surface decomposition of Al(C2H5)Br* to Al(C2H5)* + Br* on the Al termination of Al3Ti(110) by rev-vdW-DF2 (remark: this method puts whole depositions too far uphill) → ΔrE for separately adsorbed species 0.21 eV
amorphous HfO2 with 6.7 OH per nm², reaction O-H* + Hf(NMe2)4 → O-Hf(NMe2)3* + HNMe2 (Hf(NMe2)4 = tetrakis(dimethylamido)hafnium) at a full inhibitor layer of hexamethyldisilazane (bound by SiMe3(NHSiMe3) + H* → SiC3H9* + SiC3H11N; 2.5 per nm²), 1.19 nm² cell by HSE06-D3(BJ)//r2SCAN+rVV10 (remark: not checked against measurements; a surface atom is drawn up, over an unknown barrier; one patch of a glass that a learned potential made) → ΔE_rxn (separated reactants → adsorbed products) -0.60 eV, overall reaction energy, separated reactants to separated products -0.22 eV
reaction Ti(N(CH3)2)2(NH2)Cl2* → Ti(N(CH3)2)2(HCl)(NH)Cl* on N/Ti-terminated TiN(100) by optB88-vdW//rev-vdW-DF2 (remark: this method puts whole depositions too far uphill) → ΔrE for separately adsorbed species 1.42 eV
H-covered InN(0001)-2×2 with N adatoms, reaction H* + H* → H2(g) (recombinative desorption) at an adatom and the nearest rest atom (N-H and In-H), 1.30 nm² cell by RPBE//r2SCAN+rVV10 (remark: not checked against measurements; a structure isn't fully relaxed) → reaction energy to the separated products 2.15 eV, desorption energy of the gaseous product -0.01 eV
otherwise H-covered Si(001)-(2×1) with SB steps (rebonded), reaction GaCl3(g) → GaCl2* + Cl* (dissociative adsorption) at two neighbouring rebonded atoms at a step's foot (bare Si and bare Si), 4.73 nm² surface cell by rev-vdW-DF2//r2SCAN+rVV10 (remark: not checked against measurements) → reaction energy relative to the separated reactants -3.09 eV
GeO2 in non-crystalline form, reaction Ge-O + H2O → Ge-OH + H-O of one molecule with one Ge-O bond, arithmetic mean across 3 typical bonds by r2SCAN on r2SCAN+rVV10 geometries (remark: the same calculation in r2SCAN+rVV10 missed its lab check on reaction energies; a learned potential made the glass; at some sites the attacked bond doesn't fully break) → ΔE_rxn (vs. free molecule + empty glass, negative = favourable) 0.24 eV
surface reaction CH3C(O)CHC(CH2)O_ads → CH3CCHC(CH2)O_ads + O_ads on CoAl(110), Al/Co termination by RPBE//rev-vdW-DF2 (remark: not checked against measurements) → ΔrE for separately adsorbed species -0.20 eV
dissociation of adsorbed OBO into adsorbed BO and O on Ru(10-15) by r2SCAN+rVV10//rev-vdW-DF2 (remark: not checked against measurements) → ΔrE for separately adsorbed species -0.25 eV